Simulation summary

InVP₂Cl₂ (space group Pm), under biaxial strain of +1% in the (100) plane by rev-vdW-DF2 -> atomic volume 21.1 Å³/atom
MnZn₃ (space group P4/mmm), under biaxial strain of +1.6% in the (001) plane by DFT-LDA -> calculated band gap 0.00 eV
CrTaSe₂Te₂ (space group P6̄m2) by r2SCAN meta-GGA (remark: not the ground state) -> density of electronic states g(E) within roughly 0.2 eV on either side of the Fermi level 0.739 states/eV per atom, spin polarisation of the electronic states near the Fermi level 28.65 %, maximum spin magnetic moment on a single atom 2.777 Bohr magnetons
Li₃GeC₂ (space group Imm2) by DFT (PBE) -> calculated smallest direct gap 1.222 eV